DFT results

[DFT-r2SCAN] Ac5Si3 [I4/mcm]: formation energy from the elements = -0.5 eV/atom
[DFT-r2SCAN] ZnGaAlTiN4 [Pc]: magnetization M = 0.0 μ_B/atom
[DFT-r2SCAN] (0 0 1) Pd3AsS5 surface [P2_12_12_1]: r2SCAN-calculated energy of nondissociative adsorption of H2S = -0.18 eV
[DFT-r2SCAN] Pd7InBi13 [R3]: density = 10.89 g/cm3, energy above the convex hull of competing phases = 16 meV/atom, cohesive energy of the solid = 3.12 eV/atom, electronic density of states at the Fermi level N(EF) = 0.33 per eV per atom
[G0W0 with the Wannier-Mott model (from r²SCAN)] CsTmCdTe3 [Cmcm] (remark: with the binding by the Wannier-Mott model; 4f levels left out): computed optical energy gap from BSE on top of G0W0 = 2.80 eV, energy of the lowest-lying direct excitonic state at the G₀W₀+BSE level = 2.84 eV; vs expt.: band gap 2.01 eV (orthorhombic)
[DFT-r2SCAN] Fe3Cd [P4_2/mcm]: formation energy from the elements = 0.2 eV/atom
[DFT-r2SCAN] CoReN2 [P-6m2]: formation energy from the elements = 0.0 eV/atom
[DFT-r2SCAN] Sr2LaPt2 [R-3]: magnetization M = 0.0 μ_B/atom
[RPBE] (1 0 1) LiNiSn surface [Pnma]: hydrogen adsorption energy calculated with the RPBE functional = -0.40 eV
[HSE06+D3] Cu2InAlTe4 [I-42m]: atomic volume = 28 Å3/atom
[DFT-r2SCAN] KIn4 [I4/mmm]: density = 5.52 g/cm3, energy above the convex hull of competing phases = -39 meV/atom, cohesive energy of the solid = 2.34 eV/atom, electronic density of states at the Fermi level N(EF) = 0.25 per eV per atom
[DFT-HSE06] Al7CrTa16O48 [Cmmm]: computed bandgap energy = 1.1 eV
[DFT-r2SCAN] YPaO4 [C2/m]: formation energy from the elements = -4.0 eV/atom
[r²SCAN+rVV10] (3 3 1) CdBe3Te4 surface [P-43m]: γ_surf = 0.6 J/m^2
[r²SCAN+rVV10] (2 0 1) KSc3O5 surface [C2/m]: γ_surf = 0.9 J/m^2
[r²SCAN+rVV10, for its lowest face] CsRbNi9In11 [R3m]: specific surface energy = 0.12 J/m^2
[DD-RSH-CAM with spin-orbit coupling] Ta3Ir4Al2Sb3 [Fmm2]: computed energy by which the lowest direct gap exceeds the band gap with the DD-RSH-CAM functional = 0.06 eV
[r²SCAN+rVV10] MoZn4In7Sn4Sb15I [P1]: magnetization M = 0.0 μ_B/atom
[DFT-r2SCAN] Rb2SrTa2O7 [I4/mmm]: magnetization M = 0.0 μ_B/atom
[r²SCAN+rVV10] (01-12) Li2BaMg2Si2 surface [R-3m]: γ_surf = 0.8 J/m^2
[DFT-r2SCAN] CsPt4SiTe2 [P4/mmm]: magnetization M = 0.0 μ_B/atom
[DFT-HSE06] BaSrSi2N4 [Pbcm]: computed bandgap energy = 4.0 eV
[DFT-r2SCAN] Zr6In2N [Fm-3m] (remark: the magnetic order is undecided): highest magnetic moment on any atom = 0.06 μB, Js = 0.06 T, abs((N_↑ − N_↓)/(N_↑ + N_↓)) at EF = 68 %, energy change from FM to the most stable non-FM ordering = 3 meV per magnetic atom
[DFT-HSE06] Sr2HfGeO6 [I4/m]: computed minimum direct energy gap = 6.44 eV, computed band-gap energy (incl. SOC) = 6.39 eV, density = 7.07 g/cm3, energy above the convex hull of competing phases = 31 meV/atom